Calculations on MnSbO4 (space group Cm) with r2SCAN+U yield an electrons per atom (filled shells, O 2p) of 5.1 and a band centre from the Fermi level (filled shells, O 2p) of -4.23 eV.
With DFT-r2SCAN, we obtain for YScIn2 (space group Cmmm) a net moment of 0.00 μB/atom.
With r2SCAN+rVV10, we obtain for Y2MgSb4 (space group P-4m2) an electrons per atom (filled shells, Y 4d) of 2.1, a band centre from the Fermi level (filled shells, Y 4d) of -2.25 eV, an electrons per atom (filled shells, Sb 5s) of 1.6, a band centre from the Fermi level (filled shells, Sb 5s) of -8.98 eV, an electrons per atom (filled shells, Sb 5p) of 3.8 and a band centre from the Fermi level (filled shells, Sb 5p) of -2.27 eV.
With DFT-r2SCAN, we obtain for V4W3Fe (space group P4/mmm) a resistivity times mean free path along worst axis of 22.7 ×10⁻¹⁶ Ω m².
With DFT-r2SCAN, we obtain for DyPtIn (space group P-62m) a bulk modulus of 112 GPa.
With DFT-r2SCAN, we obtain for Ta4SnC2As (space group P-6m2) a states at the Fermi level per eV per atom of its element (Ta 5d) of 0.57, a states at the Fermi level per eV per atom of its element (Sn 5s) of 0.036, a states at the Fermi level per eV per atom of its element (Sn 5p) of 0.25, a states at the Fermi level per eV per atom of its element (C 2p) of 0.092, a states at the Fermi level per eV per atom of its element (As 4s) of 0.016 and a states at the Fermi level per eV per atom of its element (As 4p) of 0.14.
With r2SCAN+rVV10, we obtain for Cs2MgCl4 (space group Pnma) a mean Bader charge (Cs) of 0.88 e, a mean Bader charge (Mg) of 1.71 e and a mean Bader charge (Cl) of -0.87 e.
With r2SCAN+rVV10, we obtain for Cs2SrBr3Cl (space group Immm) an electrons per atom (filled shells, Cs 5p) of 6.0, a band centre from the valence band top (filled shells, Cs 5p) of -6.50 eV, an electrons per atom (filled shells, Br 4p) of 5.8, a band centre from the valence band top (filled shells, Br 4p) of -0.60 eV, an electrons per atom (filled shells, Cl 3p) of 5.8 and a band centre from the valence band top (filled shells, Cl 3p) of -1.54 eV.
Calculations on Nb2PtAl3 (space group P63/mmc) with DFT-r2SCAN yield a field gradient Vzz (Nb) of -2.35 ×10²¹ V/m², a field gradient's asymmetry (Nb) of 0.00, a quadrupole coupling size (Nb) of 18.2 MHz, a highest NQR line (Nb) of 3.03 MHz, a field gradient Vzz (Al) of -0.92 ×10²¹ V/m² and a field gradient's asymmetry (Al) of 0.30.
Calculations on C4H20N4O6P2Zn (space group P21/c) with r2SCAN+rVV10 yield a mean Bader basin volume (N) of 12.5 Å³, a mean Bader basin volume (H) of 4.0 Å³, a mean Bader basin volume (Zn) of 9.4 Å³, a mean Bader basin volume (C) of 9.8 Å³, a mean Bader basin volume (P) of 4.2 Å³ and a mean Bader basin volume (O) of 17.8 Å³.
With DFT-r2SCAN, we obtain for ScGe (space group Immm) an absorption of a small sphere in water (400 to 700 nm) of 14 μm²/μm³ and an absorption of a small sphere in water (700 to 1350 nm) of 6.1 μm²/μm³.
Calculations on K2PbNb2O7 (space group I4/mmm) with DFT-r2SCAN yield a mean Bader basin volume (K) of 19.1 Å³, a mean Bader basin volume (Pb) of 19.1 Å³, a mean Bader basin volume (Nb) of 8.9 Å³ and a mean Bader basin volume (O) of 14.1 Å³.
Calculations on C11H14N4O5 (space group P-1) with r2SCAN+rVV10 yield an energy of formation of -0.42 eV/atom.
Calculations on Sc2ZrRu (space group Immm) with DFT-r2SCAN yield an interband ε2 (0.5 eV) of 32, an interband ε2 (0.75 eV) of 24, an interband ε2 (1 eV) of 29, an interband ε2 (1.25 eV) of 25, an interband ε2 (1.5 eV) of 24 and an interband ε2 (2 eV) of 22.
With r2SCAN+rVV10, we obtain for Ba5GaI5 (space group C2/m) a states at the Fermi level of 0.21 per eV per atom.
Calculations on La2Cu4ZnGe3 (space group P-4m2) with DFT-r2SCAN yield an electrons per atom (filled shells, Zn 3d) of 10, a band centre from the Fermi level (filled shells, Zn 3d) of -7.40 eV, an electrons per atom (filled shells, Ge 4s) of 1.5, a band centre from the Fermi level (filled shells, Ge 4s) of -8.74 eV, an electrons per atom (filled shells, Ge 4p) of 3.3 and a band centre from the Fermi level (filled shells, Ge 4p) of -2.84 eV.
Calculations on tin-119 Mössbauer spectra of CaPbSn2Cl8 (space group P-1) with r2SCAN+rVV10 yield an isomer shift against CaSnO3 or SnO2 (Sn) of 4.09 mm/s, a quadrupole splitting (Sn) of 0.63 mm/s, a field gradient Vzz (Sn) of -7.44 ×10²¹ V/m² and a field gradient's asymmetry (Sn) of 0.39.
With DFT-r2SCAN, we obtain for Pd3GeAs (space group Pmc21) a plasma frequency of 3.99 eV, a rms Fermi velocity of 5.47 ×10⁵ m/s, a resistivity times mean free path of 18.0 ×10⁻¹⁶ Ω m², a lowest plasma frequency of 3.00 eV, a highest plasma frequency of 4.60 eV and a resistivity times mean free path along best axis of 14.4 ×10⁻¹⁶ Ω m².
With DFT-r2SCAN, we obtain for CaBi2Al2O7 (space group R32) a mean Bader charge (Ca) of 1.68 e, a mean Bader charge (Bi) of 1.77 e, a mean Bader charge (Al) of 2.55 e and a mean Bader charge (O) of -1.48 e.
With r2SCAN+U+rVV10, we obtain for C16H20MnN2O18 (space group P-1) a site moments (Mn) of 4.26 μB.
Calculations on CsLi2TaSe4 (space group Ama2) with r2SCAN+rVV10 yield a mean Bader basin volume (Cs) of 40.7 Å³, a mean Bader basin volume (Li) of 3.8 Å³, a mean Bader basin volume (Ta) of 16.1 Å³ and a mean Bader basin volume (Se) of 44.6 Å³.
Calculations on MnPtSbO6 (space group Pc) with r2SCAN+U shifted to the HSE06 gap yield a refractive index at 589 nm (at 11° from a) of 2.79, a refractive index at 589 nm (along b) of 3.14 and a refractive index at 589 nm (at 13° from c) of 3.28.
Calculations on RbMnAlTe3 (space group Cmcm) with DFT-HSE06 yield a calculated band gap of 1.32 eV.
Calculations on KGdSe2 (space group R-3m) with r2SCAN+rVV10 yield a mean spins with what they induce (Gd) of 7 μB.
With r2SCAN+rVV10, we obtain for RbK2OBr (space group P4/mmm) an energy of formation of -1.50 eV/atom.
Calculations on La2YZnS5 (space group Cmc21) with DFT-r2SCAN yield a resistivity times mean free path along worst axis of 244 ×10⁻¹⁶ Ω m².
With r2SCAN+rVV10, we obtain for TlZnRuCl6 (space group P312) a mean electron mass of 11.00 m_e.
Calculations on Ba2Ru2As2N (space group C2/m) with DFT-r2SCAN yield a unscreened plasma energy of free electrons of 2.44 eV, a least unscreened plasma energy over polarisations of 1.40 eV, a lowest plasmon of 12.11 eV, a sunlight absorbed by an opaque piece of 54 %, a daylight through a 10 nm film of 37 % and a width of hyperbolic range of 0.00 eV.
With r2SCAN+rVV10, we obtain for C15H14O4S (space group P-1) a field gradient Vzz (S) of -1.53 ×10²¹ V/m², a field gradient's asymmetry (S) of 0.16, a quadrupole coupling size (S) of 2.56 MHz and a highest NQR line (S) of 1.29 MHz.
With DFT-r2SCAN, we obtain for Li3CeSc2Se6 (space group C2/m) a magnetisation of 0.044 T.
Calculations on Tl2CrF5 (space group P4/mmm) with r2SCAN+U shifted to the HSE06 gap yield an onset of direct absorption at 1 per μm of 5.65 eV, a calculated onset above band gap of 1.36 eV, an onset of direct absorption at 10 per μm of 6.33 eV, a direct absorption at 589 nm of 0.00 per μm and an efficiency of an ideal solar cell 0.5 μm thick by direct absorption of 0.0 %.
With DFT-r2SCAN, we obtain for Sc4PtGa3 (space group P4/mmm) an electrons per atom (filled shells, Ga 4p) of 2.4 and a band centre from the Fermi level (filled shells, Ga 4p) of -2.77 eV.